Computed values

With PBEsol+D3, we obtain for Ga₄BAs₅ (#119) (under uniaxial strain of +2% in the [100] direction) a computed bandgap of 0.41 eV.
Calculations on TiZrTe₄ (#10) (under uniaxial strain of -3% in the [001] direction) with HSE03+SOC yield a computed bandgap of 0.00 eV.
With r2SCAN meta-GGA, we obtain for KHS (R3m) a computed bandgap of 3.85 eV.
Calculations on Al₂GaB₂N₅ (#44) with HSE06 hybrid DFT yield a computed bandgap of 3.98 eV.
Calculations on Al₃W (#25) with r2SCAN+D3(BJ)-ATM yield a computed bandgap of 0.00 eV.
Calculations on GeSi₅N₈ (#216) (at a pressure of 2 GPa) with v2-sregTM yield a computed bandgap of 3.74 eV.
Calculations on MgZn3S2Te2 (R3m) with HISS+SOC yield a computed bandgap of 1.47 eV.
With revTPSS, we obtain for Ti2VC3 (P-3m1) a computed bandgap of 0.00 eV.